According to DFT (LDA), rhombohedral KNbO3 (space group R3m) (at 6 GPa) has a lowest optical phonon at the zone centre (negative if imaginary) of 123.8 cm⁻¹, a mean electronic relative permittivity of 5.933, a long-wavelength refractive index (mean over directions) of 2.436 and a birefringence (extraordinary less ordinary index) of -0.041. Experimentally, KNbO3 (Amm2) at ambient pressure has an electronic permittivity of 4.5 (single crystal, at 1060 nm, square of refractive index at 1.06 um), a refractive index of 2.3 and a size of the birefringence of 0.1478 (single crystal). At the SevenNet-l3i5+D3(BJ) (machine-learned potential) level, cubic As4 Ge3 (space group I-43d, cubic) shows a lowest optical phonon at the zone centre (negative if imaginary) of 25.40 cm⁻¹. According to rigid-ion Morse (force field), monoclinic Ge1 O6 Si2 (space group C2, monoclinic) (biaxial ε_∥ = -1.6%, (010) plane) has a lowest optical phonon at the zone centre (negative if imaginary) of 148.7 cm⁻¹. At the r2SCAN+D3(BJ)-ATM level, hexagonal tungsten disulfide (space group P63/mmc, hexagonal) shows a lowest optical phonon at the zone centre (negative if imaginary) of 23.74 cm⁻¹. At the DFT-PBE level, LiMgC12 (space group P6/mmm) shows a lowest optical phonon at the zone centre (negative if imaginary) of 88.12 cm⁻¹. At the DFT-PBEsol level, monoclinic lanthanum tantalate (space group C2/c, monoclinic) shows a lowest optical phonon at the zone centre (negative if imaginary) of 101.1 cm⁻¹. At the DFT-PBE level, orthorhombic Fe1 Ni2 Sn3 (space group Cmmm, orthorhombic) shows a lowest optical phonon at the zone centre (negative if imaginary) of 89.20 cm⁻¹. According to SevenNet-0 (machine-learned potential), hexagonal Co4 Nb1 Ta1 (space group P-6m2, hexagonal) has a lowest optical phonon at the zone centre (negative if imaginary) of 37.33 cm⁻¹. According to DFT-PBE, an atomically thin sheet of Sb2 Se2 Te1 has a lowest optical phonon at the zone centre (negative if imaginary) of 44.10 cm⁻¹. According to PBE+D4, cubic gallium antimonide (biaxial ε_∥ = +1.6%, (110) plane) (remark: doubtful: the pseudopotential, basis or grid may have caused an error) has a lowest optical phonon at the zone centre (negative if imaginary) of 220.2 cm⁻¹. According to SevenNet-0 (machine-learned potential), orthorhombic Nb1 O8 Zr3 (space group Pmm2, orthorhombic) has a lowest optical phonon at the zone centre (negative if imaginary) of 92.05 cm⁻¹. At the DFT-r2SCAN level, cubic Al1 In3 P4 (space group P-43m, cubic) (+2% uniaxial deformation along [110]) shows a lowest optical phonon at the zone centre (negative if imaginary) of 70.73 cm⁻¹, a mean electronic relative permittivity of 9.008 and a long-wavelength refractive index (mean over directions) of 3.001. At the rVV10 level, orthorhombic Ge2 S1 Se1 (space group Pmn21, orthorhombic) shows a lowest optical phonon at the zone centre (negative if imaginary) of 31.23 cm⁻¹. At the PET-OMAD-S (machine-learned potential) level, monoclinic Ge1 Si3 Ti3 V1 (space group Pm, monoclinic) shows a lowest optical phonon at the zone centre (negative if imaginary) of 67.95 cm⁻¹. At the Stillinger-Weber (force field) level, monoclinic Cd1 S3 Se3 Zn5 (space group Cm, monoclinic) shows a lowest optical phonon at the zone centre (negative if imaginary) of 73.35 cm⁻¹. According to MACE-MPA-0 (machine-learned potential), rhombohedral Cs1 O3 Pd2 (space group R-3m, rhombohedral) has a lowest optical phonon at the zone centre (negative if imaginary) of 52.19 cm⁻¹.